[RPBE//r2SCAN+rVV10] bare rutile TiO2(110), etch step COF2(g) → COF (on 1 O) + F (on 1 Ti) (COF2 breaking its C-F bond), 1.15 nm² cell (remark: not checked against measurements; sensitive to the slab's thickness): E(TS) − E(adsorbed state) = 0.92 eV, energy of the TS referenced to the separated reactants = 0.95 eV, reverse barrier = 1.87 eV, overall barrier height, max(Ej − Ei) for state j after state i = 0.95 eV
[B3LYP-D4/C-PCM] first intermediate in the aqueous cleavage of the Al-O bond of Al(OH)F(H2O)-OAl(OH)2(H2O) (a cluster model of Al2O3) by H2O2 (keeping its O-O bond), 3 further explicit waters, etchant at 1 mol/L, a path on which the metal first binds the new group; at this point: with the bond whole and a new group other than water on the metal: aluminum–oxygen separation along the bond to the leaving group = 1.917 Å
[PBEsol on rescaled r2SCAN geometries] Co1 Si1 (P213, no. 198), suspended (100)-oriented film, 0.66 nm in thickness,, 12 atomic planes, top and bottom Co/Si-terminated and truncated 0.87 Å above the next Co/Si plane, ordered O adatoms on the top face at a coverage of 5.2 nm⁻², 300 K, in-plane transport along the better-conducting <100> axis (remark: not checked against measurements): ballistic electrical conductance per unit transverse length = 2.75 G₀/nm, area-normalized ballistic conductance = 0.324 ×10¹⁵ S/m², bulk-normalized ballistic conductance per area = 4.28, conductivity normalised by its bulk value at the same constant τ = 3.17, G↑/(G↑ + G↓) in the ballistic limit (↑ = majority spin) = 60 %
[r2SCAN+rVV10] AlMe2(OiPr) adsorbed on fluorinated wurtzite ZnO(10-10), with 11.9 F per nm², coverage 0.75 per nm², reacted: split into AlC3H7OF (with F from the surface, on F, O and Zn) and C2H6 (unbound), 2 Al-C bonds opened and 1 C-C bond formed (remark: not checked against measurements; electrons probably enter the slab's conduction band, so it's sensitive to the cell and method; counts from the monomer, though the vapour can be largely dimers; the surface is metastable, as it has a lower form; other products may be lower): reactive adsorption energy from the gas (negative if exothermic) = -3.17 eV
[LAK + Boltzmann transport] fcc Cu(111) roughened by a compact island of about half a monolayer of its own atoms, 89 Å² surface cell (remark: the same calculation in r2SCAN missed its lab check): diffusivity of surface scattering, 1 - p (0 if perfectly specular) = 0.562, one surface's contribution to (ρ − ρ0)d in a thick film = 6.60 μΩ cm nm
[rev-vdW-DF2] AlHCp adsorbed on Al-terminated RuAl(100) (remark: this method missed its lab check): formation energy with Al(s), CH4(g) and H2(g) as reference states = 5.06 eV
[harmonic transition-state theory on RPBE//rev-vdW-DF2] surface reaction Ta(CH3O)3N(ads) → Ta(CH3O)3(ads) + N(ads) on ε-TaN(10-11) with N termination (remark: the saddle is mainly another motion than the bond's breaking): decadic logarithm of the forward rate coefficient in s⁻¹ at 200 °C = -7.5, decadic logarithm of the forward rate coefficient in s⁻¹ at 300 °C = -4.0, decadic logarithm of the forward rate coefficient in s⁻¹ at 400 °C = -1.5, log₁₀(k_−1/s⁻¹), reverse step, per site with θ = 1 for each reacting adsorbate, T = 300 °C = 2.7
[r2SCAN+rVV10] AlMe2Cl adsorbed on bare Ag(111), coverage 0.87 per nm², intact: Bader net charge on the adsorbed molecule or its fragments = -0.04 e, ΔWF on adsorption = 0.10 eV
[vdW-DF2] W(CO)6/(2×2)-O/Ru(0001) with a quarter monolayer of hcp-site O, coverage 0.99 per nm², reacted: split into WC5O5 (on Ru) and CO (on Ru), 1 W-C bond opened (remark: not checked against measurements; other products may be lower): reactive adsorption energy from the gas (negative if exothermic) = -1.14 eV
[r2SCAN+rVV10] Si(110):H with one H on every top-layer Si atom, plus 1.6 adsorbed H per nm², 1.25 nm² surface cell (remark: a rebuilt layer, which a real surface needn't reach; this method missed its lab check on level shifts): ΔE_vac vs. the unmodified surface (referenced to the potential deep in the slab) = 0.06 eV
[r2SCAN+rVV10] Ti(OMe)4 adsorbed on β-Si3N4(0001) with 6.0 NH2 and 6.0 NH per nm², molecularly adsorbed at 0.67 per nm²: E_def,surf = 0.33 eV, deformation energy of the adsorbate = 0.54 eV, interaction energy between the distorted adsorbate and distorted surface = -1.87 eV, non-local dispersion part of the adsorption energy = -0.46 eV
[HSE06 on r2SCAN geometries] amorphous multicomponent oxide with In, Ga and Zn cations in a mole ratio of 3:1:1, O atom (bonded to 3 In and 1 Zn; 2.93 Å from the defect) at an O vacancy holding one H (charge +1; as H on metal; the missing O was bonded to 2 In and 1 Ga; nearest metals Ga at 1.6 Å, In at 2.2 Å, In at 2.6 Å, In at 3.2 Å and In at 3.6 Å) (remark: such values missed their lab check; a learned potential made the glass; the sign means little, as η is near 1): C_Q (e²qQ/h) of ¹⁷O = 2.56 MHz